| Compound | Symmetry | Case | Method | Remark | Substitutional energy [eV] |
|---|---|---|---|---|---|
| ScRhIn5 | P4/mmm | Nb_Sc center, substitution level 1/4 | r2SCAN+SOC | - | 2.15 |
| Mg2AgInTe4 | I-42m | Sc_In center, substitution level 1/5 | DFT (PBEsol) | - | -1.50 |
| LiZn2GaS4 | I-42m | Al_Zn center, substitution level 1/8 | DFT-LDA | doubtful: it includes the strain energy of another functional's geometry | 1.03 |
| Ba3ZrRu2O9 | P63/mmc | Ag_Ru center, substitution level 1/4 | r2SCAN meta-GGA | - | 3.99 |
| MgGeP2 (magnesium germanium phosphide) | I-42d | Be_Mg center, substitution level 1/10 | AM05 | doubtful: it includes the strain energy of another functional's geometry | 0.68 |
| BaSrAg2Sb2 | P-3m1 | Sn substituting for Sb, 1 in 8 | DFT (PBEsol) | - | 0.86 |
| chalcopyrite cadmium germanium arsenide | - | Be_Cd center, substitution level 1/8 | DFT (PBEsol) | - | 0.15 |
| InSn2Sb3 | I4/mmm | S substituting for Sb (next to 1 In and 5 Sn), 1 in 15 | HSE06 hybrid DFT | doubtful: it includes the strain energy of another functional's geometry | -0.61 |
| Zr2TiNb2N5 | I4mm | Se substituting for N (next to 2 Nb and 4 Zr), 1 in 25 | DFT (PBEsol) | - | 5.34 |
| Co3Si | P63/mmc | Sn_Co center, substitution level 1/18 | PET-OMat-S (machine-learned potential) | - | 1.71 |
| RuAl6 | Cmcm | Sb substituting for Al (site 3 of 3), 1 in 24 | MACE-MPA-0 (machine-learned potential) | - | 1.30 |
| ScVCr2O6 | R3 | Ni substituting for Cr (site 1 of 2), 1 in 8 | DFT (PBEsol) | - | 2.41 |
| G-phase Ti6Co7Al16 | - | W_Ti center, substitution level 1/6 | PET-OMat-S (machine-learned potential) | - | 1.01 |
| YTaN2 | R-3m | O_N center, substitution level 1/14 | DFT (PBEsol) | - | -1.45 |
| MgLa2SiO6 | R-3 | Ga_Mg center, substitution level 1/7 | r2SCAN+rVV10 | - | 4.80 |
| BeAg2SnSe4 | I-42m | Cu_Be center, substitution level 1/4 | r2SCAN meta-GGA | - | 1.26 |
| Zr3TiWSi3 | P-6c2 | Sc_Ti center, substitution level 1/4 | DFT (PBEsol) | - | 0.42 |
| Pd2In3 | P-3m1 | Mo_In center (11-fold site), substitution level 1/18 | DFT (PBEsol) | doubtful | 2.74 |
| rhombohedral barium bismuthate | - | Sr_Bi center (site 2 of 2), substitution level 1/8 | optB86b-vdW | doubtful: it includes the strain energy of another functional's geometry | -2.81 |
| Cd2SnO4 | Pbam | Ir substituting for Cd, 1 in 8 | HSE06 hybrid DFT | doubtful: it includes the strain energy of another functional's geometry | 3.67 |
| TaTi2Sn2Se10 | P3m1 | P_Se center (site 9 of 10), substitution level 1/30 | SevenNet-0 (machine-learned potential) | doubtful: it includes the strain energy of another functional's geometry | 0.74 |
| Sr5Ca2 | C2/m | Ba_Ca center, substitution level 1/8 | PET-OMat-S (machine-learned potential) | - | 0.01 |
| Ti5Ge3 | P-31m | In_Ge center, substitution level 1/18 | PET-OMAD-S (machine-learned potential) | - | 2.02 |
| CaNi2Ga | C2/m | Ti_Ca center (20-fold site), substitution level 1/9 | DFT (PBEsol) | - | 1.19 |
| HfTa4VC4 | P2/m | B_C center (next to 2 Hf, 3 Ta and 1 V), substitution level 1/16 | DFT (PBEsol) | - | 0.63 |
| Sr8AuP5 | I-4 | As_P center (site 2 of 2), substitution level 1/10 | HSE06 hybrid DFT | doubtful: it includes the strain energy of another functional's geometry | -0.25 |
| chalcopyrite ZnSiP2 | I-42d | Rh substituting for Zn, 1 in 8 | DFT (PBEsol) | - | 0.77 |
| ScCuSnS3 | P21/m | Cd substituting for Cu, 1 in 6 | r2SCAN meta-GGA | - | 1.34 |
| Fe5Pt3 | Cmmm | Cu_Pt center (next to 8 Fe and 4 Pt), substitution level 1/12 | DFT (PBEsol) | - | 0.45 |
| D022 Pd3In | - | Sn_Pd center (site 2 of 2), substitution level 1/24 | PET-OMat-S (machine-learned potential) | - | 0.17 |
| Fe2GaSi | P4/mmm | Al substituting for Fe, 1 in 16 | BEEF-vdW | doubtful: it includes the strain energy of another functional's geometry | 1.05 |
| YRhBC | P4/nmm | N_C center, substitution level 1/8 | TM | doubtful: it includes the strain energy of another functional's geometry | -2.85 |